DFT results

Nb on W's site beside F on Se's site in free-standing monolayer 2H-WSe2 | dielectric-dependent range-separated hybrid r2SCAN | stable defect charge q (EF = midgap) 0.00 e | maximum stable charge state 0.00 e | lower end of the range of stable charges -1 e